ordered NbMo₀.₅W₀.₅S₃Se (P1, no. 1) | HSE06+D3(BJ) (remark: doubtful: it includes the strain energy of another functional's geometry) | energy of mixing ΔE_mix (reference states: NbMoS₃Se and NbWS₃Se, both in space group Cm) -3.679 meV atom⁻¹